Computed values

* ordered GeSe0.25S0.75 (P-1), Y_Ge defect, atomically ordered alloy, substitution at the 2i Wyckoff site, 3 neighbouring S atoms, average site–S distance 2.44 Å: HSE06 hybrid DFT minimum Y–S interatomic distance in charge state +1 2.71 Å, magnitude of the Y displacement from its lattice site for defect charge +1 0.45 Å